First-principles data

* ZnS in P63mc, #186, prismatic SF lying in the (11-20) plane, fault vector 1/2[1-101]: PBEsol on r²SCAN geometries (remark: not checked against measurements) fault energy per unit area 370 mJ/m²
* Si in Fd-3m, #227, (111) intrinsic stacking fault, biaxially compressed by 2% in the plane: LDA on r²SCAN geometries (remark: not checked against measurements) fault energy per unit area 10.6 mJ/m²
* ZnO in P63mc, #186, IDB* inversion domain boundary on (10-10), biaxially compressed by 2% in the plane: PBEsol on r²SCAN geometries (remark: not checked against measurements) fault energy per unit area 194 mJ/m²
* W in Im-3m, #229, coherent twin interface on the (112) plane, biaxially compressed by 2% in the plane: RPBE on r²SCAN geometries (remark: not checked against measurements) fault energy per unit area 635 mJ/m²
* GaP in F-43m, #216, anti-phase boundary on the (110) plane, after a lateral shift from the ideal structure, 2% in-plane biaxial compressive strain: LDA on r²SCAN geometries (remark: not checked against measurements) fault energy per unit area 521 mJ/m²
* InP in F-43m, antiphase boundary on (110), after sliding sideways from the ideal structure, with 2×10²⁰ free holes per cm³: PBEsol on r²SCAN geometries (remark: not checked against measurements) fault energy per unit area 358 mJ/m²
* the intrinsic stacking fault on (111) in a random diamond-cubic Si0.833Sn0.167 alloy, without segregation: PBEsol on r²SCAN geometries (remark: the same calculation in r2SCAN missed its lab check) fault energy 28.4 mJ/m²
* BP in F-43m, extrinsic stacking fault on (111): PBEsol on r²SCAN geometries (remark: not checked against measurements) fault energy per unit area 6.2 mJ/m²
* Pt in Fm-3m, #225, coherent twin interface on the (111) plane, biaxially compressed by 2% in the plane: LDA on r²SCAN geometries (remark: not checked against measurements) fault energy per unit area 118 mJ/m²
* intrinsic stacking fault (ISF) on (111) in random fcc Ag0.75Cu0.25, without solute segregation: RPBE on r²SCAN geometries (remark: the same calculation in r2SCAN missed its lab check) fault energy 14.0 mJ/m²
* BAs in F-43m, #216, coherent twin interface on the (111) plane, rotation-type twin, free-carrier density 2×10²⁰ h⁺/cm³: PBEsol on r²SCAN geometries (remark: not checked against measurements) fault energy per unit area -0.9 mJ/m²
* SiC in F-43m, intrinsic stacking fault on (111), with 2×10²⁰ free electrons per cm³: r2SCAN (remark: not checked against measurements) fault energy per unit area 26.1 mJ/m²